Simulation summary

Ta$_4$ZnGaC (space group F$\bar{4}$3m) by DFT (r2SCAN) => density ρ 13.95 g cm⁻³, signed distance to the hull of all other phases (positive above) 84 meV per atom, E$_{coh}$ 6.63 eV/atom, density of states at the Fermi level 0.20 per eV per atom
Si2Te3 (space group R-3m) by rev-vdW-DF2 => density ρ 5.57 g cm⁻³, signed distance to the hull of all other phases (positive above) 76 meV per atom, density of states at the Fermi level 0.50 per eV per atom [experimental value: Si2Te3 (P-31c): density 4.39 g/cm³]
Rb$_3$Li$_4$Mg$_4$H$_5$F$_{10}$ (space group Amm2) by r²SCAN+rVV10 => density ρ 3.22 g cm⁻³, signed distance to the hull of all other phases (positive above) 39 meV per atom, E$_{coh}$ 3.85 eV/atom
DySc$_2$Ta$_3$N$_6$ (space group P6$_3$/mcm) by DFT (r2SCAN) => density ρ 10.88 g cm⁻³, signed distance to the hull of all other phases (positive above) 23 meV per atom, density of states at the Fermi level 0.01 per eV per atom
Ba3LaAlGeO8 (space group #11) by DFT (r2SCAN) => density ρ 5.76 g cm⁻³, signed distance to the hull of all other phases (positive above) 14 meV per atom, E$_{coh}$ 5.92 eV/atom
AuInGeTe4 (space group I-4) by DFT (r2SCAN) => density ρ 6.52 g cm⁻³, signed distance to the hull of all other phases (positive above) 18 meV per atom, E$_{coh}$ 2.89 eV/atom
LaZn13 (space group Fm-3c) by DFT (r2SCAN) => density ρ 7.51 g cm⁻³, signed distance to the hull of all other phases (positive above) -19 meV per atom, E$_{coh}$ 1.90 eV/atom, density of states at the Fermi level 0.25 per eV per atom
diphosphorus trisulfide (space group Pnn2) by r²SCAN+rVV10 => density ρ 2.29 g cm⁻³, signed distance to the hull of all other phases (positive above) 32 meV per atom, E$_{coh}$ 3.44 eV/atom
NaGaGeSe4 (space group I-4) by r²SCAN+rVV10 => density ρ 4.31 g cm⁻³, signed distance to the hull of all other phases (positive above) 15 meV per atom, E$_{coh}$ 3.42 eV/atom
Sr2FeTiO6 (space group Fm-3m) by DFT (r2SCAN) => density ρ 5.37 g cm⁻³, signed distance to the hull of all other phases (positive above) 37 meV per atom, E$_{coh}$ 5.82 eV/atom, density of states at the Fermi level 0.13 per eV per atom
Ta2V4O9 (space group P-1) by r²SCAN+U => density ρ 6.84 g cm⁻³, signed distance to the hull of all other phases (positive above) 61 meV per atom
CuAu-type AIS by r²SCAN+rVV10 => density ρ 4.92 g cm⁻³, signed distance to the hull of all other phases (positive above) 10 meV per atom, E$_{coh}$ 3.54 eV/atom [experimental value: AgInS2 (chalcopyrite, I-42d): density 4.97 g/cm³]